Q: What does HISS give for HfZrTi$_2$S$_8$ (No. 156) (-2% uniaxial strain along [11-20])?
A: The calculated band gap is 1.32 eV.

Q: What does r2SCAN+SOC give for V$_3$WGa$_2$C$_2$ (No. 156)?
A: The calculated band gap is 0.00 eV.

Q: What does HSE06 give for SnZnS2 (R3m) (-0.75% biaxial strain in the (0001) plane)?
A: The calculated band gap is 1.63 eV.

Task: estimate the HSE06 result for NaMgBN$_2$ (No. 119) (-2.25% uniaxial strain along [001], other dimensions held).
Answer: calculated band gap 3.03 eV